Calculated properties

1. Sc3RhCu2, (10-10) film, about 8 Å thick ({211} on the underlying cubic axes): HSE06 theoretical VBM–CBM gap 0.00 eV
2. La4Cu8As5P (space group C2, No. 5): r2SCAN theoretical VBM–CBM gap 0.00 eV
3. MgZr3Ti2 (space group P4/mmm, No. 123), (110) surface plane, 8.5-Å-thick slab: HSE06 theoretical VBM–CBM gap 0.00 eV
4. SrPdIn (space group Pnma, No. 62), (001) surface plane, 8.5-Å-thick slab: r2SCAN theoretical VBM–CBM gap 0.00 eV
5. MgBeSe2 (space group I-42d), (110) surface, 8.0 Å film: MS1 theoretical VBM–CBM gap 3.67 eV
6. LuSbI6 (space group C2, No. 5), nanosheet, 3-layer slab: SCAN+rVV10 theoretical VBM–CBM gap 2.74 eV
7. In3Ga4Ge2 (space group P-62m), (10-10) surface, 6.3 Å film: PBEsol theoretical VBM–CBM gap 0.00 eV
8. Ti4NbVSi4 (space group P4/m, No. 83): optB88-vdW theoretical VBM–CBM gap 0.00 eV
9. Ba2IrO3 (space group Immm), (010) surface, 8.0 Å film: HSE06 theoretical VBM–CBM gap 0.00 eV
10. TiPtSO3 (space group Cm, No. 8): HSE06 theoretical VBM–CBM gap 0.00 eV
11. Mg3PtAu2 (space group P4/mmm, No. 123), (110) surface plane, 9.0-Å-thick slab: HSE06 theoretical VBM–CBM gap 0.00 eV
12. ZrVN2 (space group P4/mmm, No. 123): HSEsol theoretical VBM–CBM gap 0.00 eV
13. ZrNb2C2 (space group Immm), (100) surface, 6.4 Å film: HSE06 theoretical VBM–CBM gap 0.00 eV
14. Ba3In2Ge2 (space group Immm, No. 71), (100) surface plane, 11.2-Å-thick slab: WC theoretical VBM–CBM gap 0.00 eV
15. In2Ga2AsSb3 (space group P3m1, No. 156): LDA theoretical VBM–CBM gap 0.00 eV
16. Ti2Ni2CuAl5 (space group P4/mbm, No. 127): HSE12 theoretical VBM–CBM gap 0.00 eV
17. Pd5Se2 (space group C2/c), (001) surface, 8.2 Å film: r2SCAN+SOC theoretical VBM–CBM gap 0.00 eV
18. tantalum nitride (space group I4_1md, No. 109), (110) surface plane, 17.4-Å-thick slab: HSE06 theoretical VBM–CBM gap 0.74 eV [observed: bulk TaN (ε, hexagonal, P-62m): band gap 0 eV (a metal, no gap)]
19. MgTi2C (space group R-3m, No. 166), (11-20) surface plane, 6.1-Å-thick slab: HSE06 theoretical VBM–CBM gap 0.00 eV
20. ScCoTiSi2 (space group C2/m, No. 12): HSE03 theoretical VBM–CBM gap 0.00 eV
21. ZrRhCuIn, (110)-oriented slab, t ≈ 9 Å, outermost Cu atoms replaced with Ag: vdW-DF3-opt2 theoretical VBM–CBM gap 0.00 eV
22. TiGeO4 (space group I-4m2, No. 119): HSE06 theoretical VBM–CBM gap 4.13 eV
23. KLiCu2Cl4 (space group I222, No. 23): PBEsol theoretical VBM–CBM gap 2.10 eV
24. In2Cu2Hf2Se5S (space group Pm, No. 6): HSE06 theoretical VBM–CBM gap 0.93 eV
25. Fe3AlSi2 (space group P6/mmm, No. 191): HISS theoretical VBM–CBM gap 0.00 eV
26. MoRuGe4 (space group P2_1/m, No. 11), (100) surface plane, 6.3-Å-thick slab: PBEsol theoretical VBM–CBM gap 0.00 eV
27. Pt2AgB (space group P21/m): HSE06 theoretical VBM–CBM gap 0.00 eV
28. InAlGa3BP6 (space group Cm): HSE06 theoretical VBM–CBM gap 1.46 eV
29. Pt4CuSn (space group C2/m, No. 12): HSE03+SOC theoretical VBM–CBM gap 0.00 eV
30. HCdOF, (010)-oriented slab, ≈11-Å-thick layer with the outermost F substituted by Cl, indices in the ordered crystal's lattice basis: PBEsol+D3(BJ) theoretical VBM–CBM gap 1.98 eV
31. BaRuIrAs2 (space group I-4m2, No. 119), (100) surface plane, 8.2-Å-thick slab: HISS theoretical VBM–CBM gap 0.00 eV
32. Zr3ZnIn2 (space group P4/mmm, No. 123), (110) surface plane, 6.5-Å-thick slab: HSE06 theoretical VBM–CBM gap 0.00 eV